DFT results

the reaction SiCl* → Cl* + Si* on Si-terminated NiSi2(111) was studied in rev-vdW-DF2 (remark: not checked against measurements), where its surface reaction energy ΔE, each adsorbate in its own cell equals -0.56 eV.
The etch step (*Si)3SiCl + Cl2(g) → (*Si)2SiCl2 + *SiCl (Cl2 breaking the Si-Si back bond) on Si(111) whose top-layer Si atoms each carry one H (1.15 nm² slab cell) was studied in r2SCAN+rVV10 (remark: not checked against measurements; a ligand bridges two atoms, which the equation doesn't show; other bonds change too), where its reaction energy ΔEr from the isolated reactants to the product equals -0.28 eV.
the reaction Al(acac)* → Al* + acac* on Mo(110) (acac: acetylacetonate) was studied in RPBE//rev-vdW-DF2 (remark: this method puts whole depositions too far uphill), where its surface reaction energy ΔE, each adsorbate in its own cell equals 0.01 eV.
Within r2SCAN+rVV10//rev-vdW-DF2, the H-transfer step from adsorbed C2H2 to the Ir(211) surface, C2H2* → CHC* + H* (remark: not checked against measurements) is found to have a surface reaction energy ΔE, each adsorbate in its own cell of -0.43 eV.
Within r2SCAN+rVV10//rev-vdW-DF2, decomposition of adsorbed HCOOH to adsorbed HCO and adsorbed OH on the Ni(111) surface (remark: not checked against measurements) is found to have a surface reaction energy ΔE, each adsorbate in its own cell of -0.48 eV.
The reaction O-H* + Ru(tmm)(CO)3 → O-Ru(CO)3(tmm·H)* (Ru(tmm)(CO)3 = tricarbonyl(trimethylenemethane)ruthenium) at a full inhibitor layer of bis(dimethylamino)dimethylsilane (bound by SiMe2(NMe2)2 + H* → SiC4H12N* + C2H7N; 1.8 per nm²) on amorphous Al2O3 with 7.2×10¹⁴ OH/cm² (in-plane cell area 1.11 nm²) was studied in rev-vdW-DF2//r2SCAN+rVV10 (remark: not checked against measurements; one patch of a glass that a learned potential made; the slab has a lower form), where its energy of the adsorbed products relative to the separated reactants equals 0.89 eV.
Within RPBE//rev-vdW-DF2, the splitting of an adsorbed N2 molecule into 2 N adatoms on Cl-precovered Rh(111), Cl coverage 7.0 nm⁻² (slab cell with a surface area of 1.01 nm²) (remark: not checked against measurements) is found to have a surface reaction energy ΔE, each adsorbate in its own cell of 1.95 eV.
Within rev-vdW-DF2, the dissociation of adsorbed NH into adsorbed H and N on Ru(0001) (remark: not checked against measurements) is found to have a surface reaction energy ΔE, each adsorbate in its own cell of -0.18 eV.
The reaction O-H* + HfCp(NMe2)3 → O-Hf(C5H5)(NMe2)2* + HNMe2 (HfCp(NMe2)3 = (cyclopentadienyl)tris(dimethylamido)hafnium) at a full inhibitor layer of trichloro(propyl)silane (bound by Si(nPr)Cl3 + H* → SiC3H7Cl2* + HCl; 2.5 per nm²) on amorphous HfO2 with 6.7 OH per nm² (1.19 nm² cell) was studied in HSE06-D3(BJ)//r2SCAN+rVV10 (remark: not checked against measurements; one patch of a glass that a learned potential made), where its overall reaction energy, separated reactants to separated products equals 1.37 eV.
Within RPBE//rev-vdW-DF2, the reaction Ta(N(CH3)2)2(NH2)* + H* → Ta(N(CH3)2)(NH2)* + HN(CH3)2* on N-terminated ε-TaN(10-11) (remark: this method puts whole depositions too far uphill) is found to have a surface reaction energy ΔE, each adsorbate in its own cell of 0.52 eV.
Within optB88-vdW//r2SCAN+rVV10, the reaction O-H* + HfCl4 → O-HfCl3* + HCl at a full inhibitor layer of trimethoxy(propyl)silane (bound by Si(nPr)(OMe)3 + H* → SiC5H13O2* + CH4O; 2.8 per nm²) on amorphous SiO2 with 4.1×10¹⁴ OH/cm² (in-plane cell area 1.45 nm²) (remark: not checked against measurements; one patch of a glass that a learned potential made; the slab has a lower form) is found to have an energy of the adsorbed products relative to the separated reactants of -0.05 eV.
the surface reaction CHCHCHCCCH(ad) → CHCHCHCC(ad) + CH(ad) on Si-terminated MoSi2(10-11) (hexagonal phase) was studied in rev-vdW-DF2 (remark: not checked against measurements), where its surface reaction energy ΔE, each adsorbate in its own cell equals -0.24 eV.
Within r2SCAN+rVV10//rev-vdW-DF2, the reaction SiHN(CH3)2* → N(CH3)2* + SiH* on Ru/Si-terminated CsCl-type RuSi(110) (remark: not checked against measurements) is found to have a surface reaction energy ΔE, each adsorbate in its own cell of 0.95 eV.
Within r2SCAN+rVV10//rev-vdW-DF2, the reaction N2* → 2 N* on Si/Ti-terminated C54-TiSi2(131) (axes a < b < c) (remark: not checked against measurements) is found to have a surface reaction energy ΔE, each adsorbate in its own cell of -2.70 eV.
the step in which adsorbed CHCHCHCHCHO and adsorbed O react to give adsorbed CHCHCHCCHO and adsorbed OH on Cu(111) was studied in RPBE//rev-vdW-DF2 (remark: not checked against measurements), where its surface reaction energy ΔE, each adsorbate in its own cell equals -0.20 eV.
scission of surface-bound CHC into surface-bound CH and a carbon adatom on the Si termination of Mo5Si3(110) was studied in rev-vdW-DF2 (remark: not checked against measurements), where its surface reaction energy ΔE, each adsorbate in its own cell equals 0.31 eV.
the reaction AlH(N(CH3)2)* → AlH* + N(CH3)2* on Al-terminated θ-CuAl2(001) was studied in optB88-vdW//rev-vdW-DF2 (remark: this method puts whole depositions too far uphill), where its surface reaction energy ΔE, each adsorbate in its own cell equals 0.51 eV.
SiH3Br_ads → SiH2Br_ads + H_ads on silicon-terminated tetragonal WSi2(112) was studied in RPBE//rev-vdW-DF2 (remark: not checked against measurements), where its surface reaction energy ΔE, each adsorbate in its own cell equals -1.20 eV.
Within r2SCAN on r2SCAN+rVV10 geometries, the reaction Si-F + H2 → Si-H + HF of one molecule with one Si-F bond in amorphous Si36F8O68 representing fluorosilicate glass (SiOF) with 7 at.% F (for a single 1.59 Å bond chosen for its low-energy transition state, bond lengths at the attacked atom Si–F 1.59 Å and Si–O 1.60, 1.60 and 1.62 Å, departing F bound to 1 Si) (remark: the same calculation in r2SCAN+rVV10 missed its lab check on reaction energies; the glass is a bond-switching model) is found to have a reaction energy (relative to the gas-phase molecule and pristine glass, by-product in the gas phase, negative if exothermic) of 1.45 eV.
Within r2SCAN+rVV10, the reaction [C2H5O]* + Mo(PhEt)2 → [C2H5O]Mo(PhEt)* + PhEt (Mo(PhEt)2 = bis(ethylbenzene)molybdenum) at a full inhibitor layer of ethanol (bound by EtOH → C2H5O* + ½ H2; 6.7 per nm²), less one molecule per cell, on clean (100)-oriented TiN surface (in-plane cell area 1.78 nm²) (remark: not checked against measurements; the separated products may be too high) is found to have an overall reaction energy, separated reactants to separated products of 1.41 eV.
The reaction SiMe3(NEt2) → C7H18NSi* + H* (by C-H scission; SiMe3(NEt2) = (diethylamino)trimethylsilane) on clean (110) facet of W (in-plane cell area 1.13 nm²) was studied in rev-vdW-DF2//r2SCAN+rVV10 (remark: not checked against measurements), where its annealed-surface reaction energy, separated reactants to adsorbed products equals -1.89 eV.
the reaction ScCp2* + AlH(CH3)2Cl* → Sc(CH3)Cp2* + AlH(CH3)Cl* on Al/Sc-terminated Al3Sc(111) was studied in optB88-vdW//rev-vdW-DF2 (remark: this method puts whole depositions too far uphill), where its surface reaction energy ΔE, each adsorbate in its own cell equals 0.28 eV.
The etch step (*N)2(*NH)Si(NH2) + HF(g) → (*N)2SiF(NH2)···*NH2 (HF adding across the Si-N back bond (to *NH), with a neighbouring group of the surface as the proton's relay) on a-Si3N4 with 4.3 NH2/nm² and 4.3 NH/nm² (at the Si that starts bonded to N at 1.71, N at 1.71, N at 1.81 and N at 1.85 Å, 1.16 nm² cell) was studied in rev-vdW-DF2//r2SCAN+rVV10 (remark: not checked against measurements; its edge-sharing tetrahedra may be unusually reactive; one patch of a glass that a learned potential made; one site of one small amorphous model; other bonds change too; the surface is metastable, as it has a lower form), where its energy of the product state with respect to the non-interacting reactants equals -2.71 eV.
the splitting of surface-bound SiH2SiH2 into 2 surface-bound SiH2 fragments on silicon-terminated Mo3Si(110) was studied in rev-vdW-DF2 (remark: not checked against measurements), where its surface reaction energy ΔE, each adsorbate in its own cell equals -0.15 eV.
Within r2SCAN+rVV10//rev-vdW-DF2, the reaction Al(N(CH3)2)(dmap)* → Al(dmap)* + N(CH3)2* on Al/Ni-terminated NiAl(110) (dmap: 1-dimethylamino-2-propoxide) (remark: this method puts whole depositions too far uphill) is found to have a surface reaction energy ΔE, each adsorbate in its own cell of 0.97 eV.
Within RPBE//r2SCAN+rVV10, the reaction SiMe3(NMe2) → SiMe3* + NMe2* (dissociative adsorption) on unpassivated Au(111) surface (in-plane supercell area 1.16 nm²) (remark: not checked against measurements; a structure isn't fully relaxed) is found to have an overall reaction energy, from the separated reactants to the product of 2.29 eV.
The etch step XeF2(g) → F (on 2 Al) + XeF (on 1 Ru) (XeF2 breaking its Xe-F bond) on RuAl(110) at zero adsorbate coverage (1.00 nm² slab cell) was studied in rev-vdW-DF2//r2SCAN+rVV10 (remark: not checked against measurements; its electronic state is in doubt; r2SCAN+rVV10's magnetism here may be an artefact), where its reaction energy ΔEr from the isolated reactants to the product equals -2.85 eV.
Within r2SCAN on r2SCAN+rVV10 geometries, the reaction Si-O + H2O → Si-OH + H-O of one molecule with one Si-O bond in porous organosilicate glass (SiCOH) with two methyl groups to three Si (modelled as Si27C18O45H54) (lowest found in a search over such bonds) (remark: the same calculation in r2SCAN+rVV10 missed its lab check on reaction energies; the glass is a bond-switching model) is found to have a reaction energy ΔE referenced to the isolated molecule and the bare glass, negative if favorable of -0.33 eV.
Within RPBE//rev-vdW-DF2, the reaction TaCp(CO)3* → TaCp(CO)2* + CO* on Si-terminated TaSi2(10-12) (remark: this method puts whole depositions too far uphill; the surface itself rearranges) is found to have a surface reaction energy ΔE, each adsorbate in its own cell of -0.67 eV.
the reaction (Cp)* → cyclo[CCHCHCHCH]* + H* on Ni/Si-terminated NiSi(010) (axes b < a < c) was studied in RPBE//rev-vdW-DF2 (remark: not checked against measurements), where its surface reaction energy ΔE, each adsorbate in its own cell equals 0.30 eV.
Within rev-vdW-DF2, decomposition of adsorbed Al(C2H5)F2 to adsorbed AlF2 and adsorbed C2H5 on Al/Rh-terminated RhAl(110) (remark: this method puts whole depositions too far uphill) is found to have a surface reaction energy ΔE, each adsorbate in its own cell of 0.10 eV.
Within rev-vdW-DF2//r2SCAN+rVV10, the reaction Hf(NMe2)4 → Hf(NMe2)3* + NMe2* (Hf(NMe2)4 = tetrakis(dimethylamido)hafnium) at a full inhibitor layer of bis(dimethylamino)dimethylsilane (bound by SiMe2(NMe2)2 + H* → SiC4H12N* + C2H7N; 1.4 per nm²) on Cu2O(100) with 5.6 bridging OH per nm² (a model of copper's native oxide) (1.43 nm² cell) (remark: not checked against measurements; in the adsorbed product the ligand only bridges to the surface) is found to have an energy of the adsorbed products relative to the separated reactants of 1.02 eV.